Relaxed structures from a DFT study of these cases:
- RuO4 adsorbed on a full inhibitor layer of octylphosphonic acid (bound by OctPO3H2 → PC8H18O3* + ½ H2; 5.4 per nm²) on bare Cu(111)
- the reaction [C8H17O3P]H* + RuO4 → [C8H17O3P]ORuO2(OH)* at a full inhibitor layer of octylphosphonic acid (bound by OctPO3H2 → PC8H18O3* + ½ H2; 5.4 per nm²) on bare Cu(111)
- the reaction RuO4 → RuO3* + O* at a full inhibitor layer of octylphosphonic acid (bound by OctPO3H2 → PC8H18O3* + ½ H2; 5.4 per nm²) on bare Cu(111)
- RuO4 adsorbed on a full inhibitor layer of octylphosphonic acid (bound by OctPO3H2 → PC8H18O3* + ½ H2; 5.4 per nm²), less one molecule per cell, on bare Cu(111)
- the reaction [C8H17O3P]H* + RuO4 → [C8H17O3P]RuO3(OH)* at a full inhibitor layer of octylphosphonic acid (bound by OctPO3H2 → PC8H18O3* + ½ H2; 5.4 per nm²), less one molecule per cell, on bare Cu(111)
- the reaction RuO4 → RuO4* (between the inhibitors) at a full inhibitor layer of octylphosphonic acid (bound by OctPO3H2 → PC8H18O3* + ½ H2; 5.4 per nm²), less one molecule per cell, on bare Cu(111)

They can include metastable forms and reference structures, such as a clean host or a free molecule. Learned potentials proposed many of the starting structures, and made any amorphous part.

A slab (C56Cu108H126O25P7Ru), relaxed in r2SCAN+rVV10 with the first 54 atoms held:
323
Lattice="13.0813 0 0 -6.5407 11.3288 0 0 0 32.5" pbc="T T F"
Cu 2.907 0 6
Cu 7.267 0 6
Cu 11.628 0 6
Cu 0.727 1.259 6
Cu 5.087 1.259 6
Cu 9.448 1.259 6
Cu -1.454 2.518 6
Cu 2.907 2.518 6
Cu 7.267 2.518 6
Cu 0.727 3.776 6
Cu 5.087 3.776 6
Cu 9.448 3.776 6
Cu -1.454 5.035 6
Cu 2.907 5.035 6
Cu 7.267 5.035 6
Cu -3.634 6.294 6
Cu 0.727 6.294 6
Cu 5.087 6.294 6
Cu -1.454 7.553 6
Cu 2.907 7.553 6
Cu 7.267 7.553 6
Cu -3.634 8.811 6
Cu 0.727 8.811 6
Cu 5.087 8.811 6
Cu -5.814 10.07 6
Cu -1.453 10.07 6
Cu 2.907 10.07 6
Cu 1.454 0 8.056
Cu 5.814 0 8.056
Cu 10.174 0 8.056
Cu -0.727 1.259 8.056
Cu 3.634 1.259 8.056
Cu 7.994 1.259 8.056
Cu 1.454 2.518 8.056
Cu 5.814 2.518 8.056
Cu 10.174 2.518 8.056
Cu -0.727 3.776 8.056
Cu 3.634 3.776 8.056
Cu 7.994 3.776 8.056
Cu -2.907 5.035 8.056
Cu 1.454 5.035 8.056
Cu 5.814 5.035 8.056
Cu -0.727 6.294 8.056
Cu 3.634 6.294 8.056
Cu 7.994 6.294 8.056
Cu -2.907 7.553 8.056
Cu 1.454 7.553 8.056
Cu 5.814 7.553 8.056
Cu -5.087 8.811 8.056
Cu -0.727 8.811 8.056
Cu 3.634 8.811 8.056
Cu -2.907 10.07 8.056
Cu 1.454 10.07 8.056
Cu 5.814 10.07 8.056
Cu -0.014 10.018 10.049
Cu 2.206 11.289 10.034
Cu 10.922 1.236 10.081
Cu 2.154 1.26 10.085
Cu 6.52 1.275 10.052
Cu -0.025 2.509 10.115
Cu 4.327 2.522 10.124
Cu 8.718 2.511 10.077
Cu 2.14 3.753 10.147
Cu 6.519 3.784 10.113
Cu 4.321 5.032 10.11
Cu 8.686 5.012 10.093
Cu -2.166 6.272 10.091
Cu 2.18 6.29 10.144
Cu 0.005 7.544 10.089
Cu 4.355 7.521 10.145
Cu 8.696 7.541 10.087
Cu -2.199 8.787 10.112
Cu 6.566 8.798 10.132
Cu -4.357 10.041 10.135
Cu 4.345 10.043 10.09
Cu -2.184 11.323 10.065
Cu 6.552 11.295 10.133
Cu 10.879 3.778 10.15
Cu -0.018 5 10.159
Cu 6.521 6.275 10.167
Cu 2.181 8.777 10.153
Cu 0.731 11.289 11.895
Cu 9.506 1.201 12.022
Cu 9.45 6.276 12.016
Cu -3.635 11.317 12.038
Cu 0.666 1.264 12.13
Cu 5.073 1.327 12.118
Cu 7.235 2.538 12.103
Cu 11.527 2.496 12.13
Cu 5.058 3.785 12.123
Cu 0.711 6.27 12.095
Cu -1.461 7.547 12.101
Cu 5.149 8.775 12.059
Cu -1.483 10.038 12.09
Cu 5.099 11.291 12.122
Cu 2.867 2.504 12.178
Cu 0.619 3.726 12.246
Cu 9.411 3.795 12.159
Cu 2.804 4.979 12.153
Cu 7.269 5.025 12.208
Cu 5.061 6.249 12.208
Cu 7.277 7.522 12.194
Cu -3.619 8.766 12.175
Cu 0.708 8.791 12.187
Cu 2.918 10.043 12.182
Cu -1.515 5.04 12.271
Cu 2.932 7.516 12.26
Cu -5.752 10.094 12.265
O 8.157 1.232 13.337
O -0.871 11.32 13.409
O 1.414 9.995 13.582
O 3.03 1.134 13.734
O 0.028 7.296 13.73
O 4.772 9.818 13.726
O 8 4.042 13.896
O 5.1 5.205 13.997
O 10.959 2.388 14.094
O 0.385 2.669 14.086
O 2.621 4.711 14.134
O 7.369 7.267 14.2
O 3.202 7.884 14.216
O -3.399 8.314 14.17
O -1.595 5.511 14.382
O -5.284 10.81 14.407
Ru 7.179 0.108 14.54
P 4.188 8.875 14.811
H -2.986 9.685 14.83
H 0.025 0.189 14.92
P 2.512 0.242 14.872
P -0.829 2.24 14.915
P 3.962 4.701 14.891
H 1.427 5.2 14.877
P -0.46 6.413 14.891
H 6.071 7.719 14.939
O 6.505 2.235 14.984
H 9.671 2.412 14.979
H -2.946 5.868 14.96
P 8.654 7.519 14.992
H 5.172 2.817 15.146
P 7.658 3.241 15.162
O -2.918 10.557 15.318
O 12.395 0.752 15.379
O 4.263 3.25 15.358
O 0.702 5.576 15.493
O 9.3 6.175 15.457
O 5.366 8.127 15.529
O 8.943 2.501 15.669
H 2.851 10.603 15.718
H -1.728 8.128 15.92
H 1.696 2.089 16.1
H 3.116 6.505 16.13
C 3.591 9.915 16.128
H -1.652 4 16.232
H 6.457 4.974 16.241
H 7.617 9.224 16.199
O 0.559 11.161 16.197
C -0.926 7.47 16.262
C 2.298 1.216 16.357
C 3.709 5.633 16.409
H -0.054 8.114 16.424
H 4.463 10.524 16.389
C -1.049 3.122 16.471
C -4.83 8.389 16.504
H 3.3 1.599 16.567
C 7.205 4.248 16.566
H -0.077 3.499 16.8
H 4.67 6.011 16.764
H 8.092 4.813 16.852
H -3.898 8.824 16.875
H 2.117 4.331 17.098
H 2.099 8.713 17.11
H 10.51 1.74 17.184
H 6.737 7.006 17.204
H 0.77 0.041 17.336
H -2.18 6.094 17.346
H 5.804 2.838 17.412
C 3.049 9.201 17.356
C 3.001 4.83 17.505
C -1.317 6.737 17.545
C 1.75 0.468 17.568
C 11.36 2.299 17.579
C 7.572 7.581 17.609
C 6.699 3.384 17.723
H 3.742 8.409 17.664
H -4.128 10.96 17.809
H 3.662 4.038 17.871
H -0.5 6.077 17.859
H 12.064 1.558 17.966
H 7.448 2.621 17.967
H 8.281 6.86 18.029
H 2.175 10.974 18.195
H 10.165 3.932 18.295
H 1.925 6.527 18.259
H -2.398 8.432 18.321
H 6.351 9.221 18.258
H 1.024 2.259 18.512
C 2.844 10.168 18.515
C 10.876 3.203 18.707
H 5.71 5.033 18.68
C 2.576 5.737 18.653
C -1.671 7.693 18.68
C 7.055 8.505 18.704
C 1.621 1.38 18.783
H 3.806 10.639 18.763
C 6.384 4.214 18.957
H -0.783 8.268 18.972
H 2.61 1.766 19.063
H -1.363 3.792 19.095
H 3.46 6.252 19.055
H -5.194 9.102 19.095
H 7.3 4.694 19.326
H 0.957 4.528 19.394
H 9.323 1.928 19.482
H 5.491 7.245 19.475
H 1.323 9.007 19.482
H 0.047 0.201 19.649
H -3.112 6.373 19.569
H 4.829 2.927 19.691
C 2.278 9.48 19.746
C 1.861 5.014 19.785
C 10.211 2.454 19.854
C -2.25 6.972 19.89
C 6.374 7.776 19.852
C 0.976 0.687 19.976
H 2.944 8.659 20.046
C 5.743 3.403 20.072
H 10.889 1.674 20.227
H 2.496 4.205 20.169
H 7.046 7.002 20.245
H -1.517 6.252 20.277
H -4.913 11.206 20.329
H 6.41 2.582 20.364
H 0.85 6.76 20.533
H 9.164 4.169 20.63
H -3.377 8.659 20.609
H 5.284 9.477 20.6
H 1.415 11.243 20.624
H 0.026 2.446 20.759
C 1.48 5.95 20.925
C 2.063 10.411 20.929
C 9.822 3.374 21.005
H 4.777 5.096 20.971
C -2.686 7.906 21.011
C 5.965 8.706 20.986
C 0.659 1.629 21.129
H 3.02 10.866 21.217
C 5.401 4.25 21.288
H 2.387 6.44 21.305
H 6.852 9.243 21.345
H 10.722 3.887 21.373
H -1.816 8.463 21.384
H 1.582 2.104 21.484
H 6.321 4.692 21.692
H -0.142 4.769 21.708
H 8.195 2.224 21.823
H 8.839 6.643 21.787
H 4.382 7.503 21.814
H 0.489 9.262 21.83
H 12.142 0.429 21.926
H 3.753 3.058 21.986
C 0.764 5.267 22.08
C 1.45 9.702 22.127
C 9.139 2.666 22.167
C -3.357 7.173 22.164
C 5.307 7.987 22.155
C -0.041 0.942 22.294
C 4.681 3.486 22.389
H 2.087 8.855 22.414
H 9.759 1.823 22.498
H 1.399 4.468 22.484
H -2.684 6.394 22.544
H 5.96 7.173 22.495
H 0.607 0.153 22.697
H 5.293 2.631 22.705
H -0.253 7.023 22.786
H -4.433 8.87 22.928
H 7.163 0.134 23.036
H -1.076 2.684 22.997
H 8.291 4.455 23.002
H 4.348 9.722 22.981
C 0.388 6.232 23.196
C 8.867 3.589 23.347
H 3.749 5.21 23.265
C -3.771 8.084 23.312
C 4.996 8.908 23.327
C 1.236 10.604 23.334
C -0.432 1.9 23.411
C 4.352 4.355 23.595
H 1.293 6.739 23.55
H 2.2 11.021 23.648
H 9.82 3.993 23.711
H -2.884 8.598 23.701
H 5.924 9.385 23.663
H 0.464 2.412 23.778
H 5.281 4.778 23.995
H -1.226 5.057 24.043
H 7.712 6.835 24.079
H 11.034 0.705 24.229
H 7.159 2.532 24.165
H 3.403 7.711 24.184
H -0.392 9.477 24.215
H 2.68 3.179 24.312
C -0.311 5.56 24.368
C 8.617 7.332 24.44
C 8.131 2.909 24.493
C 4.338 8.187 24.494
C 0.581 9.883 24.504
C 11.941 1.213 24.569
C 3.617 3.597 24.691
H 0.33 4.803 24.827
H 1.197 9.046 24.841
H 8.701 2.059 24.876
H 9.271 6.56 24.854
H 4.989 7.4 24.885
H 12.583 0.457 25.031
H 4.22 2.765 25.064
H -0.584 6.282 25.141
H 11.652 1.926 25.344
H 7.959 3.597 25.323
H 8.327 7.999 25.254
H 4.108 8.871 25.313
H 0.428 10.549 25.355
H 3.376 4.242 25.538

A slab (C56Cu108H126O25P7Ru), relaxed in r2SCAN+rVV10 with the first 54 atoms held:
323
Lattice="13.0813 0 0 -6.5407 11.3288 0 0 0 32.5" pbc="T T F"
Cu 2.907 0 6
Cu 7.267 0 6
Cu 11.628 0 6
Cu 0.727 1.259 6
Cu 5.087 1.259 6
Cu 9.448 1.259 6
Cu -1.454 2.518 6
Cu 2.907 2.518 6
Cu 7.267 2.518 6
Cu 0.727 3.776 6
Cu 5.087 3.776 6
Cu 9.448 3.776 6
Cu -1.454 5.035 6
Cu 2.907 5.035 6
Cu 7.267 5.035 6
Cu -3.634 6.294 6
Cu 0.727 6.294 6
Cu 5.087 6.294 6
Cu -1.454 7.553 6
Cu 2.907 7.553 6
Cu 7.267 7.553 6
Cu -3.634 8.811 6
Cu 0.727 8.811 6
Cu 5.087 8.811 6
Cu -5.814 10.07 6
Cu -1.453 10.07 6
Cu 2.907 10.07 6
Cu 1.454 0 8.056
Cu 5.814 0 8.056
Cu 10.174 0 8.056
Cu -0.727 1.259 8.056
Cu 3.634 1.259 8.056
Cu 7.994 1.259 8.056
Cu 1.454 2.518 8.056
Cu 5.814 2.518 8.056
Cu 10.174 2.518 8.056
Cu -0.727 3.776 8.056
Cu 3.634 3.776 8.056
Cu 7.994 3.776 8.056
Cu -2.907 5.035 8.056
Cu 1.454 5.035 8.056
Cu 5.814 5.035 8.056
Cu -0.727 6.294 8.056
Cu 3.634 6.294 8.056
Cu 7.994 6.294 8.056
Cu -2.907 7.553 8.056
Cu 1.454 7.553 8.056
Cu 5.814 7.553 8.056
Cu -5.087 8.811 8.056
Cu -0.727 8.811 8.056
Cu 3.634 8.811 8.056
Cu -2.907 10.07 8.056
Cu 1.454 10.07 8.056
Cu 5.814 10.07 8.056
Cu 2.183 1.243 10.108
Cu 6.508 1.243 10.056
Cu 10.885 1.247 10.141
Cu -0.022 2.511 10.105
Cu 4.349 2.505 10.083
Cu 8.714 2.495 10.097
Cu 2.166 3.772 10.148
Cu 6.517 3.779 10.093
Cu 10.898 3.754 10.081
Cu -0.008 5 10.088
Cu 4.343 5.025 10.133
Cu 8.693 5.03 10.092
Cu -2.201 6.282 10.113
Cu 2.187 6.27 10.102
Cu -0.018 7.539 10.088
Cu 4.347 7.528 10.089
Cu -2.183 8.778 10.108
Cu 2.181 8.806 10.128
Cu 6.537 8.78 10.149
Cu -0.011 10.022 10.055
Cu 4.343 10.057 10.111
Cu 2.211 11.3 10.067
Cu 6.529 11.305 10.076
Cu 6.546 6.298 10.154
Cu 8.712 7.537 10.156
Cu -4.382 10.077 10.155
Cu -2.215 11.313 10.168
Cu 0.73 11.26 11.933
Cu 0.716 1.262 12.044
Cu 0.712 6.232 12.038
Cu 11.623 0.031 12.101
Cu 5.088 1.261 12.142
Cu 2.875 2.513 12.106
Cu 7.293 2.547 12.06
Cu 5.042 3.772 12.122
Cu 9.461 3.755 12.052
Cu -1.443 4.995 12.083
Cu 7.225 5.017 12.149
Cu 5.089 6.292 12.129
Cu 2.867 7.505 12.13
Cu 0.721 8.744 12.138
Cu -3.6 8.822 12.097
Cu 5.036 8.757 12.083
Cu -1.407 10.045 12.09
Cu 9.39 1.237 12.217
Cu 11.569 2.485 12.179
Cu 0.69 3.749 12.191
Cu 9.435 6.254 12.164
Cu -1.451 7.477 12.185
Cu 7.209 10.072 12.171
Cu 2.836 0.013 12.331
Cu 2.877 5.037 12.255
Cu 7.311 7.572 12.297
Cu 2.883 10.066 12.256
O 8.336 0.07 13.538
O 6.429 1.88 13.614
O 3.917 2.548 13.779
O 3.96 9.257 13.829
O 5.99 10.745 13.845
O 9.737 5.057 13.883
O 5.111 6.626 14.036
O 1.273 8.004 13.953
O -3.269 9.304 13.97
O -0.685 10.118 14.012
O 0.638 3.523 14.133
O 7.29 4.488 14.086
O 11.439 2.407 14.195
O -1.061 7.035 14.164
O 2.412 0.651 14.348
O 2.993 5.259 14.274
O 7.758 7.851 14.34
H -1.59 10.125 14.401
Ru 6.732 0.408 14.633
H 10.02 2.68 14.702
P 4.99 9.962 14.724
P 8.66 4.395 14.758
P 3.565 1.528 14.895
H 5.98 4.456 14.941
H 1.656 5.642 14.946
P 0.262 7.344 14.892
P -0.375 2.785 14.985
O 9.065 2.89 14.974
P 4.267 5.769 14.964
H -2.349 7.166 14.999
P -4.077 8.486 14.975
H 1.032 1.104 15.05
H 6.433 8.374 15.058
O 4.762 0.676 15.342
H 10.039 0.32 15.45
O 5.153 4.586 15.5
O 0.884 6.034 15.473
O 0.281 1.498 15.599
O -3.133 7.401 15.595
O 5.767 8.918 15.584
H -1.479 4.566 16.045
H -5.248 10.227 16.038
C 4.216 10.995 15.955
H 2.26 3.111 16.081
H 3.123 7.45 16.141
H -0.819 9.067 16.126
O 7.402 0.425 16.179
H 7.864 5.985 16.256
H 11.562 0.29 16.35
C 3.061 2.426 16.37
C -0.854 3.747 16.42
C 8.45 5.074 16.396
C 3.825 6.668 16.446
C -0.108 8.281 16.388
C -4.525 9.485 16.382
H 3.929 3.043 16.613
H 0.809 8.791 16.7
H 2.638 9.733 16.694
H -3.622 10.035 16.67
H 0.058 4.221 16.794
H 9.415 5.387 16.796
H 4.736 7.182 16.766
H 6.933 3.57 16.853
C 3.539 10.215 17.084
H 10.612 2.505 17.16
H -1.449 6.757 17.155
H 7.272 7.936 17.18
H 1.866 0.878 17.302
H 2.391 5.26 17.252
C 7.735 4.118 17.356
H 4.201 9.42 17.44
C -1.549 2.967 17.534
C -0.679 7.434 17.535
C 8 8.666 17.545
C 2.666 1.569 17.574
C 3.258 5.832 17.591
H 8.44 3.361 17.713
H 9.098 0.619 17.89
H 3.524 0.962 17.886
H -0.899 2.147 17.861
H 4.007 5.104 17.922
H 0.106 6.803 17.959
H -4.275 8.089 18.009
H 6.432 5.63 18.132
H -2.034 8.983 18.145
H 6.576 10.177 18.085
C 3.171 11.117 18.253
H 1.416 3.122 18.373
H -2.541 4.669 18.404
H 2.169 7.502 18.388
C 7.155 4.903 18.523
C -1.299 8.316 18.614
C 7.321 9.542 18.583
H 10.628 0.232 18.665
C 2.188 2.433 18.738
C -1.877 3.859 18.726
C 2.842 6.719 18.758
H 1.533 9.906 18.93
H 7.951 5.498 18.994
H -0.531 8.971 19.044
H -5.024 10.222 19.025
H 3.012 3.068 19.089
H 5.658 3.476 19.112
H -0.96 4.352 19.077
H 3.721 7.248 19.15
H 5.864 8.103 19.231
H -2.751 6.883 19.301
C 2.427 10.379 19.356
H 0.779 1.027 19.547
H 9.675 2.564 19.506
H 1.315 5.387 19.476
C 6.478 4.042 19.575
C -1.982 7.539 19.731
C 6.647 8.73 19.677
H 3.05 9.562 19.742
C 1.616 1.64 19.907
C 10.55 3.11 19.878
C 2.155 5.964 19.886
H 7.188 3.294 19.952
H 7.913 0.758 20.111
H 7.374 8.034 20.115
H -1.259 6.873 20.219
H 2.37 0.933 20.283
H 11.24 2.344 20.258
H 2.844 5.223 20.312
H -3.353 9.105 20.282
H 5.319 10.287 20.349
H 5.254 5.631 20.353
H 0.97 7.629 20.543
C 2.015 11.288 20.505
H 9.436 4.787 20.628
H 0.404 3.248 20.653
C 5.945 4.868 20.737
C -2.622 8.449 20.774
C 6.054 9.592 20.779
H 9.446 0.459 20.908
C 1.128 2.524 21.048
C 10.12 4.023 21.018
C 1.643 6.883 20.984
H 6.776 5.423 21.194
H -1.856 9.117 21.189
H 0.392 10.078 21.244
H 6.845 10.22 21.206
H 1.963 3.122 21.433
H 4.403 3.499 21.354
H -2.089 4.572 21.399
H 2.482 7.455 21.402
H 8.977 7.067 21.506
H 4.565 8.203 21.47
C 1.294 10.567 21.636
H 0.111 5.546 21.691
H -0.347 1.15 21.806
H 8.551 2.768 21.783
C 5.243 4.045 21.806
C -3.303 7.699 21.911
C 5.4 8.782 21.887
H 1.931 9.759 22.019
C 0.924 6.155 22.11
C 0.483 1.755 22.194
H 5.931 3.278 22.185
C 9.441 3.284 22.163
H 6.116 8.04 22.265
H 6.82 0.971 22.396
H -2.587 7.008 22.374
H 10.107 2.494 22.535
H -4.601 9.301 22.518
H 1.206 1.04 22.611
H 1.611 5.444 22.587
H 4.071 5.669 22.583
H -0.343 7.793 22.677
H 4.201 10.388 22.664
C 7.453 0.164 22.783
H -0.746 3.376 22.877
H 8.4 4.996 22.929
C 4.735 4.886 22.97
C -3.877 8.62 22.981
C 4.903 9.635 23.045
H 8.358 0.649 23.165
C 0.357 7.1 23.16
C -0.036 2.659 23.305
C 9.042 4.196 23.315
H 5.582 5.409 23.43
H -3.073 9.253 23.374
H 5.747 10.195 23.464
H 3.157 3.532 23.58
H 1.166 7.725 23.554
H -0.716 10.293 23.569
H 0.79 3.26 23.701
H 9.937 4.694 23.707
H 3.382 8.256 23.74
H 7.728 7.233 23.763
H -1.152 5.752 23.936
C 0.197 10.781 23.922
C 4.006 4.061 24.021
H 11.53 1.308 24.072
H 7.409 2.994 24.086
C -4.539 7.866 24.126
C 4.236 8.812 24.138
C -0.335 6.378 24.305
C -0.704 1.894 24.439
C 8.328 3.466 24.443
H 0.832 10.007 24.361
H 4.669 3.309 24.457
H -3.822 7.213 24.631
H 4.934 8.082 24.557
H 6.459 0.146 24.718
H 3.626 4.684 24.834
H 0.362 5.723 24.835
H -0.005 1.197 24.907
H 8.959 2.679 24.863
H 8.126 8.547 24.87
H -0.754 7.079 25.03
H 3.874 9.439 24.956
H -1.075 2.568 25.214
H 8.059 4.146 25.254
